Within HSE, C incorporated on the O sublattice (C_O) in m-zirconium(IV) oxide (charge +3, spin 1/2, on the O site with 3 Zr at a mean 2.09 Å, about C1 symmetry, nucleus: Zr with 6 O at 2.06 to 2.21 Å and 1 C at 2.33 Å, 2.33 Å from the atom with the most spin) is found to have a quadrupole coupling eQVzz/h of ⁹¹Zr of 39.3 MHz, a field-gradient asymmetry η of 0.19, a net spin on the atom (in its Voronoi cell) of 0.111 electrons, a net s spin on the atom (in its PAW sphere) of 0.010 electrons, a net p spin on the atom (in its PAW sphere) of 0.005 electrons and a net d spin on the atom (in its PAW sphere) of 0.074 electrons.